Calculated properties

crystal  symmetry  system  experiment  functional  remark  result
ordered Zr0.5Ti0.5Pt5  C2/m  -  -  BEEF-vdW  -  density of states within about 0.4 eV of the Fermi energy 0.783 states/eV per atom
CuMoTi6  Pmmm  -  -  DFT-LDA  -  density of states within about 0.4 eV of the Fermi energy 1.357 states/eV per atom
Pb2AgCu3Te6  P1  ε_[001] = +3%, uniaxial  -  HSE06 hybrid DFT  -  density of states within about 0.4 eV of the Fermi energy 0.207 states/eV per atom; E_strain 4.257 meV/atom; axial stress under uniaxial loading (tensile positive) 1.466 GPa
brownmillerite Fe2Sr2O5  Pbcm  +1.6% [010] uniaxial strain, lateral dimensions fixed  unstrained Fe2Sr2O5 (Pnma): ordered moment = 4.5 μB (for Fe, 77 K)  r²SCAN+rVV10  -  density of states within about 0.4 eV of the Fermi energy 0.170 states/eV per atom; spin polarization around the Fermi energy -67.32 %; largest single-site spin moment (m_max) 3.817 Bohr magnetons
Ni7PtCoPd3  Pmm2  lattice fixed to that of Fe3CoPtNi7  -  r2SCAN meta-GGA  -  density of states within about 0.4 eV of the Fermi energy 1.042 states/eV per atom; spin polarization around the Fermi energy -72.64 %; largest single-site spin moment (m_max) 2.038 Bohr magnetons
SnZrS3Se  Cm  -  -  SCAN+rVV10  -  density of states within about 0.4 eV of the Fermi energy 0.126 states/eV per atom
NiCoPt6Fe4  P4/mmm  external pressure of 8 GPa  -  HSE06 hybrid DFT  -  density of states within about 0.4 eV of the Fermi energy 0.402 states/eV per atom; spin polarization around the Fermi energy -46.30 %; largest single-site spin moment (m_max) 3.421 Bohr magnetons
Ni7AgIn4  Imm2  at 7.5 GPa  -  r2SCAN meta-GGA  -  density of states within about 0.4 eV of the Fermi energy 0.622 states/eV per atom
Ir3Ca5S12  P-62m  -  -  DFT (PBEsol)  -  density of states within about 0.4 eV of the Fermi energy 0.599 states/eV per atom
Ta4CoNi3Si4  Pmm2  -  -  HSE06 hybrid DFT  -  density of states within about 0.4 eV of the Fermi energy 0.311 states/eV per atom
Co6Hf7  R-3m  lattice fixed to that of Nb7Co6  -  GAM  -  density of states within about 0.4 eV of the Fermi energy 0.962 states/eV per atom
Pd4In3Sn3  P-1  -  -  DFT (PBEsol)  -  density of states within about 0.4 eV of the Fermi energy 0.370 states/eV per atom; configurational energy (P2/c ordering taken as zero) 0.766 meV/atom
Ga3NiPdPtZr3  P-62m  -  -  TM  -  density of states within about 0.4 eV of the Fermi energy 0.426 states/eV per atom
Mn5Pt4Au  P4/mmm  no spin  -  DFT (PBEsol)  -  density of states within about 0.4 eV of the Fermi energy 1.745 states/eV per atom; energy relative to the FM-initialized state 471.8 meV per Mn atom
ordered Hf0.4Zr0.6Se0.8Te1.2  Cm  ε_[100] = -1.5%, uniaxial  -  r²SCAN+D3(BJ)  -  density of states within about 0.4 eV of the Fermi energy 0.205 states/eV per atom; E_strain 1.031 meV/atom; axial stress under uniaxial loading (tensile positive) -0.754 GPa
AgIn5  I4/mcm  at 1 GPa  -  DFT (PBEsol)  doubtful  density of states within about 0.4 eV of the Fermi energy 0.365 states/eV per atom
InSb  Cmcm  +1% (100) biaxial strain  -  MS-PBEl  doubtful: the cells may differ in a second way, such as a distortion that only some of them made, so their differences needn't come from the stated change  density of states within about 0.4 eV of the Fermi energy 0.408 states/eV per atom; E_strain 3.533 meV/atom
NiCu3Ti12  I4/mmm  ε_[110] = +2%, uniaxial  -  r2SCAN meta-GGA  -  density of states within about 0.4 eV of the Fermi energy 1.046 states/eV per atom; E_strain 2.125 meV/atom; axial stress under uniaxial loading (tensile positive) 2.085 GPa
Re3Si2Te6  P-31c  -  -  r2SCAN meta-GGA  -  density of states within about 0.4 eV of the Fermi energy 0.573 states/eV per atom
SnHfS2Te2  Imma  +1.2% (001) biaxial strain  -  SCAN  -  density of states within about 0.4 eV of the Fermi energy 0.281 states/eV per atom
Al4Ag5  P6_3/mcm  -  -  DFT (PBEsol)  -  density of states within about 0.4 eV of the Fermi energy 0.300 states/eV per atom; ΔE relative to P-1 65.48 meV/atom
Al3B3Sb4As2  P3m1  -0.8% (0001) biaxial strain  -  DFT-LDA  -  density of states within about 0.4 eV of the Fermi energy 0.129 states/eV per atom
BiBa4O6  R-3c  +1.2% (10-10) biaxial strain  -  DFT (PBEsol)  -  density of states within about 0.4 eV of the Fermi energy 0.235 states/eV per atom; E_strain 2.258 meV/atom; average of the two in-plane principal stresses (tension taken as positive) 1.575 GPa
Pd2USi2  I4/mmm  -  ordered moment = 1.9 μB (ThCr2Si2 type, for U, 8 K, elastic neutron scattering)  LDA+SOC  -  density of states within about 0.4 eV of the Fermi energy 1.419 states/eV per atom; largest single-site spin moment (m_max) 1.426 Bohr magnetons; largest magnitude of the atomic orbital moment μL 2.296 Bohr magnetons
Sb2InSn  Cmmm  -  -  DFT-LDA  -  density of states within about 0.4 eV of the Fermi energy 0.520 states/eV per atom
HfSc5N6  C2/m  -1.5% [100] uniaxial strain, lateral dimensions fixed  -  HSE06 hybrid DFT  -  density of states within about 0.4 eV of the Fermi energy 0.102 states/eV per atom
ordered Hf0.25Zr0.75S0.25Te1.75  P3m1  -  -  MGGAC  -  density of states within about 0.4 eV of the Fermi energy 0.188 states/eV per atom
ordered Hf0.25Zr0.5Ti0.25Te2  P2/m  external pressure of 4 GPa  -  HSE06+D3(BJ)  -  density of states within about 0.4 eV of the Fermi energy 0.243 states/eV per atom
AlCo4Fe2Si  P4/nmm  lattice fixed to that of Fe2Co4AlGa  -  r2SCAN meta-GGA  -  density of states within about 0.4 eV of the Fermi energy 0.204 states/eV per atom; spin polarization around the Fermi energy 67.03 %; largest single-site spin moment (m_max) 3.011 Bohr magnetons
Hf2CoIn  P4/mmm  no spin  -  HSE06 hybrid DFT  -  density of states within about 0.4 eV of the Fermi energy 0.718 states/eV per atom
AuCu2Ba4  P1  ordered variant in P1  -  DFT (PBEsol)  -  density of states within about 0.4 eV of the Fermi energy 0.802 states/eV per atom; configurational energy (C2/m ordering taken as zero) -1.747 meV/atom
Pt4Y3As4  Immm  lattice fixed to that of Y3Ni4As4  -  HSEsol  -  density of states within about 0.4 eV of the Fermi energy 0.283 states/eV per atom